- Au3TlBi2 in #156: DFT (PBE) density 12.56 g/cm3, formation energy with respect to competing phases 27 meV atom⁻¹, cohesive energy 2.72 eV/atom, electronic density of states at the Fermi level N(EF) 0.45 per eV per atom